Computed values

Crystal	Case	Functional	Remark	Result
gas-phase dissociation Ni(MeCp)(OH) → Ni(OH) + MeCp	-	r2SCAN-D4//ωB97X-D3(BJ)	not checked against measurements	BDE at 0 K 3.62 eV
gas-phase dissociation MnCp → Mn + Cp	-	CCSD(T)//ωB97X-D3(BJ)	not checked against measurements	BDE at 0 K 2.53 eV
amorphous oxide with a metal composition of In:Ga:Zn = 1:1:4	Zn atom (bonded to 4 O; 3.20 Å from the defect) at an O vacancy (charge +2; the missing O was bonded to 1 In and 3 Zn; nearest metals In at 2.0 Å, Zn at 2.4 Å, Zn at 2.4 Å, Zn at 2.5 Å and Zn at 3.1 Å)	r²SCAN	such values missed their lab check; a learned potential made the glass	⁶⁷Zn quadrupolar coupling constant C_Q 31.7 MHz; ηQ 0.17
gaseous MoCp(NH2)	name: amido(cyclopentadienyl)molybdenum	ωB97X-D3(BJ)	-	center-to-ligand d_min(Mo–C) 2.136 Å; longest centre–ligand distance r_max(Mo–C) 2.328 Å; Mo-N internuclear distance 1.972 Å; angle between the Mo–Cp centroid vector and the Mo–N bond 166 °
Ga2O3 in the amorphous state	O atom (bonded to 3 Ga at 1.79 to 1.90 Å), non-defective cell, melt-quench realization 1	r²SCAN	such values missed their lab check; a learned potential made the glass	NQCC C_Q for ¹⁷O 5.29 MHz; ηQ 0.74
Si dangling bond back-bonded to two Si and one O near the Al2O3/Si(001) interface	0.6 Å into the Si from interface 2, the lower (001) face of Si against Al2O3, total charge +1, reaction: Si-H + H in a bond of the channel → bare Si + H2	r²SCAN	one path at one site in one model; only H's modes are counted; the same calculation in HSE06 missed its lab check	change in forward barrier height due to zero-point energy, for hydrogen -0.082 eV; forward-barrier shift from zero-point motion with deuterium -0.058 eV; ZPE correction to the reverse activation energy (H) -0.010 eV; zero-point correction to the reverse barrier with deuterium -0.007 eV; reaction ZPE change, products minus reactants, with ¹H -0.071 eV; ZPE(final state) − ZPE(initial state), D isotope -0.050 eV
gas-phase DEA channel CHF2CHF2 + e⁻ → CHF2CHF⁻ (as loosely bound fragments) + F	parent molecule: 1,1,2,2-tetrafluoroethane	B2GP-PLYP-D3(BJ)//ωB97X-D3(BJ)	not checked against measurements	thermochemical threshold Eth(0 K) 3.11 eV
interstitial Zn in OH-containing a-SiO2 at one OH group per six Si	EF = Eg/2 above the VBM	HSE06 on r2SCAN geometries	not checked against measurements; the glass is a bond-switching model; no lower charge was tried	energetically favoured charge state 0.00 e
perovskite CaTiO3:La,Al (2 La_Ca + 2 Al_Ti per 8 f.u.)	space group P1, single quasi-random configuration, relaxed stress-free cell	HSE06 on r2SCAN+rVV10 geometries	not checked against measurements	calculated band gap 3.77 eV
an adlayer of atomic H on Ni-terminated δ-Ni2Si(100) (axes b < a < c)	1.05 nm² cell	rev-vdW-DF2	the surface itself rearranges; at best metastable in rev-vdW-DF2	work function Φ at 23.9 nm⁻² 5.10 eV; average QTAIM (Bader) charge per adsorbate at 23.9 nm⁻² -0.27 e
CO2* → CO* + O* on Ir(211)	-	optB88-vdW//rev-vdW-DF2	the same calculation in rev-vdW-DF2 missed its lab check	forward activation barrier from the adsorbed reactant 0.39 eV; ETS − E(gas-phase reactant) -0.22 eV
amorphous In-Ga-Zn oxide (In:Ga:Zn = 1:2:1)	In atom (neighbours O at 2.09, 2.13, 2.15, 2.21, 2.28 and 2.41 Å; nearest metal Ga at 3.15 Å; 5.06 Å from the defect) at an O vacancy (charge +1; the missing O was bonded to 2 Ga and 1 Zn; nearest metals Ga at 1.7 Å, Zn at 2.0 Å, Ga at 2.6 Å, Zn at 3.4 Å and Ga at 3.5 Å)	LAK on r2SCAN geometries	a learned potential made the glass; this form is never the stable one in HSE06	s-like net spin within the atom's PAW radius 0.001 electrons; p-orbital spin population in the atom's PAW sphere 0.001 electrons; d-projected spin population within the atomic PAW sphere 0.001 electrons
w-Zn0.67Mg0.33O:Ca with Ca at 8.33% of cation sites	zero stress, one Zn28Mg16Ca4O48 special quasirandom structure (SQS)	HSE06	not checked against measurements	a lattice parameter 3.302 Å; cell parameter c 5.197 Å
AlH3(N(CH3)3) adsorbed on Al-terminated θ-CuAl2(001) precovered with 1.1 dmap per nm²	1.83 nm² cell, dmap: 1-dimethylamino-2-propoxide	r2SCAN+rVV10//rev-vdW-DF2	the same calculation in rev-vdW-DF2 missed its lab check on clean surfaces; the surface itself rearranges	E_ads (negative if bound) -1.78 eV
the reaction W(N(CH3)2)* + H* → W* + HN(CH3)2* on Si-terminated tetragonal WSi2(112)	-	rev-vdW-DF2	this method puts whole depositions too far uphill	reaction energy E_rxn, non-interacting separate adsorbates 1.08 eV
bare TiN(100) slab	tetrakis(dimethylamido)molybdenum adsorbed on a full inhibitor layer of aniline (bound by aniline → C6H6N* + ½ H2; 4.5 per nm²), less one molecule per cell,, 1.78 nm² periodic slab model	r2SCAN+rVV10	not checked against measurements	energy of molecular adsorption, with negative values meaning bound -0.77 eV